Calculated properties

Crystal	Space group	Theory	Result
NaBeAlF6	No. 163	r2SCAN meta-GGA	formation energy -3.50 eV per atom
Y3Rh2Ge3	Cmcm	DFT (PBEsol)	volume 19.5 Å³ per atom
RbTa(PO4)2	No. 15	r2SCAN meta-GGA	volume 15.9 Å³ per atom
chalcopyrite CdSnP2	-	r2SCAN meta-GGA	calculated Kane energy of the transition across the least direct gap 3.85 eV; calculated height of the onset of absorption above the band gap 0.16 eV
Mg3Rh5	No. 229	r2SCAN meta-GGA	volume 14.5 Å³ per atom
Rh3In2S2	R-3m	DFT (PBEsol)	phonon-limited resistivity at 300 K 60.4 μΩ cm
TaMoN	No. 129	DFT (PBEsol)	coherence length without defects 2667 nm; product of λ and the phonons' mean square energy 369 meV²; spread of the superconducting gap over the Fermi surface 256 %; London penetration depth without defects 41 nm; logarithmic mean energy of the phonons that couple 21.9 meV
La2Ru4BP3	No. 99	r2SCAN meta-GGA	volume 17.2 Å³ per atom
Na2CuP	No. 63	r2SCAN meta-GGA	electronic permittivity 8.79; lowest optical vibration at Γ 108 cm⁻¹; highest vibration at Γ, with the longitudinal shift 396 cm⁻¹; mean frequency of the polar vibrations 147 cm⁻¹
Sc2Tc	No. 139	r2SCAN meta-GGA	magnetic moment 0.00 μB per atom
MoTc3Al2B4	Amm2	r2SCAN meta-GGA	volume 10.6 Å³ per atom
CsAgBr2	No. 63	optB86b-vdW	magnetic moment 0.00 μB per atom